r2SCAN with semicore states run on a-InGaZnO4 obtained at a quenching rate of 270 K ps⁻¹, O atom (bonded to 1 Ga and 2 Zn at 1.82 to 1.93 Å), defect-free, quenched sample 1 (remark: such values missed their lab check; a learned potential made the glass) finished: NQCC C_Q for ¹⁷O = 4.03 MHz
r²SCAN run on amorphous In-Ga-Zn oxide (In:Ga:Zn = 10:1:1), O atom (bonded to 3 In and 1 Zn; 2.86 Å from the defect) at an O vacancy holding one H (charge -1; as H on metal; the missing O was bonded to 3 In and 1 Zn; nearest metals In at 1.7 Å, In at 2.0 Å, In at 2.3 Å, In at 3.5 Å and In at 3.9 Å) (remark: such values missed their lab check; a learned potential made the glass; it may ionize in a larger cell; metals trap two of the electrons, and in HSE06 such forms are almost never as stable as charge +1) finished: NQCC C_Q for ¹⁷O = 2.14 MHz, asymmetry parameter η of the electric field gradient tensor = 0.89
HSE06 on r2SCAN geometries run on indium zinc oxide (amorphous, 1 In per 5 Zn), O atom (bonded to 1 In and 3 Zn; 2.78 Å from the defect) at an O vacancy (charge +2; the missing O was bonded to 4 Zn; nearest metals Zn at 2.0 Å, Zn at 2.4 Å, Zn at 2.4 Å, Zn at 2.5 Å and Zn at 3.2 Å) (remark: such values missed their lab check; a learned potential made the glass; includes a lasting rearrangement of the glass) finished: NQCC C_Q for ¹⁷O = -2.39 MHz
HSE06 on r2SCAN geometries run on amorphous InGaZnO_x (In/Ga/Zn molar ratio 1/3/2), O atom (bonded to 2 Ga and 1 Zn; 3.79 Å from the defect) at interstitial H (charge -1; as a hydroxyl; nearest metals Zn at 2.4 Å, Zn at 2.5 Å, Zn at 2.8 Å, In at 2.9 Å and Ga at 2.9 Å) (remark: such values missed their lab check; a learned potential made the glass; metals trap two of the electrons, and in HSE06 such forms are almost never as stable as charge +1) finished: NQCC C_Q for ¹⁷O = 4.62 MHz
r²SCAN run on amorphous InGaZnO_x (In/Ga/Zn molar ratio 3/1/1), O atom (bonded to 2 In and 1 Ga; 3.07 Å from the defect) at an O vacancy holding two H (charge +2; as one H on metal and a hydroxyl; the missing O was bonded to 2 In and 2 Zn; nearest metals In at 2.0 Å, Zn at 2.2 Å, In at 2.4 Å, Zn at 2.7 Å and Zn at 3.1 Å) (remark: such values missed their lab check; a learned potential made the glass) finished: NQCC C_Q for ¹⁷O = 3.89 MHz, asymmetry parameter η of the electric field gradient tensor = 0.58
r²SCAN run on In2O3 in the amorphous state, O atom (of a hydroxyl; neighbours In at 2.23 Å (which has 6 O), In at 2.28 Å (6 O), In at 2.29 Å (6 O); H at 0.986 Å; 0.99 Å from the defect) at interstitial H (charge +1; as a hydroxyl; nearest metals In at 2.9 Å, In at 2.9 Å, In at 2.9 Å, In at 3.1 Å and In at 3.1 Å) (remark: such values missed their lab check; a learned potential made the glass) finished: NQCC C_Q for ¹⁷O = -5.37 MHz, asymmetry parameter η of the electric field gradient tensor = 0.26
r²SCAN run on indium gallium oxide (amorphous, 3 In per 1 Ga), O atom (bonded to 4 In; 2.78 Å from the defect) at interstitial H (charge -1; as H on metal; nearest metals In at 1.8 Å, In at 2.1 Å, In at 3.1 Å, In at 3.5 Å and In at 3.7 Å) (remark: such values missed their lab check; a learned potential made the glass; usually not the lowest form at this charge) finished: NQCC C_Q for ¹⁷O = 1.96 MHz, asymmetry parameter η of the electric field gradient tensor = 0.11
r²SCAN run on amorphous In-Ga-Zn oxide (In:Ga:Zn = 2:2:1), O atom (of a hydroxyl; neighbours In at 2.22 Å (which has 5 O), In at 2.28 Å (6 O), In at 2.42 Å (5 O); H at 0.973 Å; 0.97 Å from the defect) at interstitial H (charge +1; as a hydroxyl; nearest metals In at 2.6 Å, In at 2.8 Å, In at 2.9 Å, In at 3.0 Å and Ga at 3.1 Å) (remark: such values missed their lab check; a learned potential made the glass) finished: NQCC C_Q for ¹⁷O = -5.66 MHz, asymmetry parameter η of the electric field gradient tensor = 0.52
r²SCAN run on amorphous In-Zn oxide (In:Zn = 1:2), O atom (of a hydroxyl; neighbours In at 2.11 Å (which has 4 O), In at 2.18 Å (6 O); H at 0.992 Å; 0.99 Å from the defect) at an O vacancy holding two H (charge +2; as one H on metal and a hydroxyl; the missing O was bonded to 2 In and 2 Zn; nearest metals Zn at 1.9 Å, In at 2.0 Å, In at 2.3 Å, Zn at 3.0 Å and Zn at 3.5 Å) (remark: such values missed their lab check; a learned potential made the glass; the sign means little, as η is near 1) finished: NQCC C_Q for ¹⁷O = 5.61 MHz, asymmetry parameter η of the electric field gradient tensor = 0.86
HSE06 on r2SCAN geometries run on amorphous In-Ga oxide (In:Ga = 1:2), O atom (neighbours Ga at 1.91 Å (which has 5 O), Ga at 1.93 Å (4 O), In at 2.21 Å (6 O), In at 2.35 Å (5 O); 2.06 Å from the defect) at an O vacancy (charge +2; the missing O was bonded to 1 In and 2 Ga; nearest metals In at 1.9 Å, Ga at 2.0 Å, Ga at 2.1 Å, In at 3.3 Å and In at 3.4 Å) (remark: such values missed their lab check; a learned potential made the glass; includes a lasting rearrangement of the glass) finished: NQCC C_Q for ¹⁷O = -3.13 MHz, asymmetry parameter η of the electric field gradient tensor = 0.77
LAK on r2SCAN geometries run on amorphous InGaZnO_x (In/Ga/Zn molar ratio 5/1/3), O atom (bonded to 2 In and 2 Zn; 2.63 Å from the defect) at an O vacancy (charge 0; the missing O was bonded to 4 In; nearest metals In at 1.7 Å, In at 1.9 Å, In at 2.1 Å, In at 2.6 Å and Zn at 3.2 Å) (remark: such values missed their lab check; a learned potential made the glass; it may ionize in a larger cell) finished: NQCC C_Q for ¹⁷O = 1.25 MHz
LAK on r2SCAN geometries run on amorphous In-Ga-Zn oxide (In:Ga:Zn = 1:4:1), O atom (bonded to 1 In and 3 Ga at 1.92 to 2.52 Å), defect-free, quenched sample 1 (remark: such values missed their lab check; a learned potential made the glass) finished: NQCC C_Q for ¹⁷O = 2.15 MHz
r2SCAN with semicore states run on amorphous InGaZnO_x (In/Ga/Zn molar ratio 1/1/2), O atom (bonded to 1 In, 1 Ga and 1 Zn at 1.82 to 2.11 Å), defect-free, quenched sample 4 (remark: such values missed their lab check; a learned potential made the glass) finished: NQCC C_Q for ¹⁷O = 5.04 MHz
LAK on r2SCAN geometries run on amorphous InGaZnO_x (In/Ga/Zn molar ratio 5/1/6), O atom (bonded to 1 In, 1 Ga and 1 Zn; 3.23 Å from the defect) at interstitial H (charge -1; as H on metal; nearest metals Ga at 1.6 Å, Ga at 2.4 Å, Zn at 2.4 Å, Zn at 2.9 Å and In at 3.2 Å) (remark: such values missed their lab check; a learned potential made the glass; usually not the lowest form at this charge) finished: NQCC C_Q for ¹⁷O = 4.54 MHz
HSE06 on r2SCAN geometries run on amorphous In-Ga oxide (In:Ga = 1:1), O atom (of a hydroxyl; neighbours Ga at 1.87 Å (which has 4 O), Ga at 2.22 Å (4 O), In at 2.36 Å (6 O); H at 0.987 Å; 0.99 Å from the defect) at interstitial H (charge -1; as a hydroxyl; nearest metals Ga at 2.4 Å, Ga at 2.5 Å, In at 2.7 Å, In at 2.7 Å and Ga at 2.7 Å) (remark: such values missed their lab check; a learned potential made the glass; metals trap two of the electrons, and in HSE06 such forms are almost never as stable as charge +1; includes a lasting rearrangement of the glass) finished: NQCC C_Q for ¹⁷O = -5.01 MHz, asymmetry parameter η of the electric field gradient tensor = 0.39
HSE06 on r2SCAN geometries run on amorphous InGaZnO_x (In/Ga/Zn molar ratio 1/1/4), O atom (bonded to 2 Ga and 2 Zn at 1.87 to 2.08 Å), defect-free, quenched sample 4 (remark: such values missed their lab check; a learned potential made the glass) finished: NQCC C_Q for ¹⁷O = -2.72 MHz
r²SCAN run on amorphous InGaZnO_x (In/Ga/Zn molar ratio 4/2/3), O atom (bonded to 2 Ga and 1 Zn; 3.81 Å from the defect) at interstitial H (charge -1; as a hydroxyl; nearest metals Ga at 2.2 Å, Zn at 2.2 Å, Ga at 2.5 Å, Zn at 2.6 Å and In at 3.1 Å) (remark: such values missed their lab check; a learned potential made the glass; metals trap two of the electrons, and in HSE06 such forms are almost never as stable as charge +1; includes a lasting rearrangement of the glass) finished: NQCC C_Q for ¹⁷O = 4.67 MHz, asymmetry parameter η of the electric field gradient tensor = 0.60
LAK on r2SCAN geometries run on amorphous InGaZnO_x (In/Ga/Zn molar ratio 4/1/1), O atom (bonded to 1 In, 2 Ga and 1 Zn; 3.39 Å from the defect) at an O vacancy holding one H (charge -1; as H on metal; the missing O was bonded to 3 In and 1 Zn; nearest metals Ga at 1.7 Å, In at 1.7 Å, In at 2.5 Å, In at 2.9 Å and Zn at 3.2 Å) (remark: such values missed their lab check; a learned potential made the glass; metals trap two of the electrons, and in HSE06 such forms are almost never as stable as charge +1) finished: NQCC C_Q for ¹⁷O = 1.58 MHz
LAK on r2SCAN geometries run on Ga2O3 in the amorphous state, O atom (bonded to 3 Ga; 3.96 Å from the defect) at interstitial H (charge -1; as H on metal; nearest metals Ga at 1.6 Å, Ga at 2.0 Å, Ga at 2.7 Å, Ga at 2.8 Å and Ga at 3.2 Å) (remark: such values missed their lab check; a learned potential made the glass; usually not the lowest form at this charge) finished: NQCC C_Q for ¹⁷O = 4.51 MHz
HSE06 on r2SCAN geometries run on indium gallium oxide (amorphous, 2 In per 1 Ga), O atom (bonded to 2 In and 1 Ga; 3.37 Å from the defect) at an O vacancy holding one H (charge -1; as H on metal; the missing O was bonded to 2 In and 1 Ga; nearest metals In at 1.4 Å, In at 1.9 Å, Ga at 2.2 Å, In at 3.4 Å and In at 3.4 Å) (remark: such values missed their lab check; a learned potential made the glass; metals trap two of the electrons, and in HSE06 such forms are almost never as stable as charge +1) finished: NQCC C_Q for ¹⁷O = 5.90 MHz
LAK on r2SCAN geometries run on gallium zinc oxide (amorphous, 1 Ga per 1 Zn), O atom (of a hydroxyl; neighbours Ga at 1.86 Å (which has 4 O), Zn at 2.14 Å (5 O); H at 0.979 Å; 0.98 Å from the defect) at interstitial H (charge -1; as a hydroxyl; nearest metals Ga at 2.3 Å, Zn at 2.5 Å, Zn at 2.8 Å, Zn at 2.9 Å and Zn at 3.0 Å) (remark: such values missed their lab check; a learned potential made the glass; metals trap two of the electrons, and in HSE06 such forms are almost never as stable as charge +1; includes a lasting rearrangement of the glass) finished: NQCC C_Q for ¹⁷O = 6.68 MHz, asymmetry parameter η of the electric field gradient tensor = 0.76
HSE06 on r2SCAN geometries run on indium zinc oxide (amorphous, 5 In per 1 Zn), O atom (bonded to 3 In and 1 Zn; 3.12 Å from the defect) at an O vacancy holding two H (charge +2; as one H on metal and a hydroxyl; the missing O was bonded to 4 In and 1 Zn; nearest metals Zn at 2.0 Å, In at 2.3 Å, In at 2.6 Å, In at 2.7 Å and In at 2.8 Å) (remark: such values missed their lab check; a learned potential made the glass) finished: NQCC C_Q for ¹⁷O = 1.99 MHz
LAK on r2SCAN geometries run on amorphous In-Zn oxide (In:Zn = 1:1), O atom (bonded to 1 In and 2 Zn; 2.89 Å from the defect) at an O vacancy holding two H (charge +2; as one H on metal and a hydroxyl; the missing O was bonded to 4 In; nearest metals In at 2.0 Å, In at 2.1 Å, In at 2.4 Å, In at 2.6 Å and In at 3.5 Å) (remark: such values missed their lab check; a learned potential made the glass) finished: NQCC C_Q for ¹⁷O = 3.68 MHz
r²SCAN run on amorphous In-Ga-Zn oxide (In:Ga:Zn = 1:3:6), O atom (bonded to 1 Ga and 2 Zn at 1.83 to 1.94 Å), defect-free, quenched sample 1 (remark: such values missed their lab check; a learned potential made the glass; the sign means little, as η is near 1) finished: NQCC C_Q for ¹⁷O = -4.53 MHz, asymmetry parameter η of the electric field gradient tensor = 0.92
r²SCAN run on amorphous InGaZnO_x (In/Ga/Zn molar ratio 1/2/1), O atom (bonded to 1 In, 1 Ga and 1 Zn; 2.81 Å from the defect) at an O vacancy holding one H (charge +1; as H on metal; the missing O was bonded to 3 Ga; nearest metals Ga at 1.9 Å, Ga at 2.3 Å, Ga at 2.3 Å, Zn at 2.5 Å and Ga at 3.4 Å) (remark: such values missed their lab check; a learned potential made the glass) finished: NQCC C_Q for ¹⁷O = 5.69 MHz, asymmetry parameter η of the electric field gradient tensor = 0.10
r²SCAN run on amorphous InGaZnO_x (In/Ga/Zn molar ratio 3/1/2), O atom (bonded to 1 In, 1 Ga and 1 Zn at 1.86 to 2.17 Å), defect-free, quenched sample 1 (remark: such values missed their lab check; a learned potential made the glass) finished: NQCC C_Q for ¹⁷O = 2.80 MHz, asymmetry parameter η of the electric field gradient tensor = 0.89
LAK on r2SCAN geometries run on indium zinc oxide (amorphous, 2 In per 1 Zn), O atom (bonded to 4 In at 2.14 to 2.28 Å) (the 3rd highest in coupling of 3 such), defect-free, quenched sample 1 (remark: such values missed their lab check; a learned potential made the glass) finished: NQCC C_Q for ¹⁷O = -1.83 MHz